{"compound": "low-density non-crystalline InGaZnO4 (mass density 5.24 g/cm³)", "system": "Ga atom (bonded to 5 O; 2.58 Å from the defect) at interstitial H (charge +1; as a hydroxyl; nearest metals Ga at 2.5 Å, Ga at 2.6 Å, Zn at 2.6 Å, In at 2.7 Å and Ga at 2.9 Å)", "method": "DFT-r2SCAN", "remark": "not checked against measurements; a learned potential made the glass; without the cell's charged background, about 0.2 eV higher per unit of positive charge; with the core hole its sign may differ", "initial-state Ga 1s core-level binding energy shift relative to the Ga average in the defect-free film [eV]": -0.23, "change in the atom's initial-state Ga 1s binding energy on introducing the defect [eV]": 0.34}
{"compound": "Ga2O3 with an amorphous structure", "system": "Ga atom (bonded to 4 O; 2.25 Å from the defect) at interstitial H (charge -1; as H on metal; nearest metals Ga at 1.5 Å, Ga at 2.3 Å, Ga at 3.0 Å, Ga at 3.4 Å and Ga at 3.5 Å)", "method": "DFT-r2SCAN", "remark": "not checked against measurements; a learned potential made the glass; usually not the lowest form at this charge; includes a lasting rearrangement of the glass; without the cell's charged background, about 0.2 eV higher per unit of positive charge; with the core hole its sign may differ", "initial-state Ga 1s core-level binding energy shift relative to the Ga average in the defect-free film [eV]": 0.19, "change in the atom's initial-state Ga 1s binding energy on introducing the defect [eV]": -0.16}